* CsK2TeH (P4/mmm): AFQMC cohesive energy 2.248 eV/atom
* monoclinic BaPbS2 (Pm, monoclinic): AFQMC cohesive energy 4.317 eV/atom
* hexagonal TeAsCl (P6_3mc, hexagonal): AFQMC cohesive energy 2.602 eV/atom
* rhombohedral CsBr3 (R-3m, rhombohedral): AFQMC cohesive energy 2.292 eV/atom